Computed values

- HfNb2S6 in P-31m: vdW-DF-cx volume 19.5 Å³/atom
- Sc4La3BiO12 in P1: r²SCAN+D3(BJ)-ATM mean electronic relative permittivity 4.857, long-wavelength refractive index (mean over directions) 2.204
- In3Ga2P3Bi2 in R3m, keeping the In3Ga2P3Sb2 lattice: HLE17 density of states within about 0.2 eV of the Fermi level 0.100 states/eV per atom
- RbKAu2C4 in P-4m2: PBEsol formation energy 0.28 eV/atom
- VTe2 in P-3m1: rVV10 formation energy -0.24 eV/atom
- Ga2S2Te in I41md: LDA calculated smallest direct gap 2.007 eV
- Cs2Li4BiSb in Pmm2: MACE-MPA-0 (machine-learned potential) lowest optical phonon at the zone centre (negative if imaginary) 32.34 cm⁻¹
- Ga2Se3 in I41md, biaxially strained by -1.2% in the (001) plane: r²SCAN strain normal to the (001) plane 0.534 %